Computed values

r2SCAN+rVV10 predicts that BiNi2MoO4NF2 [Cm] has a net moment of 0.00 μB/atom. r2SCAN predicts that Ca3Zr4As3 [P21/m] has a net moment of 0.00 μB/atom. r2SCAN+U predicts that InTiF4 [Cmc21] has a net moment of 0.00 μB/atom. r2SCAN predicts that Sc7Si3 [P312] (remark: the magnetic order is undecided) has a net moment of 0.04 μB/atom.